Simulation summary

Compound & Case & Functional & Bader charge of Te (one atom 4.9 Å from the defect's centre) [e] & Bader charge of Cd (one atom 5.1 Å from the defect's centre) [e] & Bader charge of Cd (mean over 4 atoms 6.0 Å from the defect's centre) [e] & Bader charge of Cd (one atom 6.8 Å from the defect's centre) [e] \\
\hline
zincblende cadmium telluride & In substitutional on Cd paired with a Cd vacancy defect (In$_\text{Cd}$–Vac$_\text{Cd}$), charge state -1 & DFT-r2SCAN & -0.60 & 0.58 & 0.58 & 0.59 \\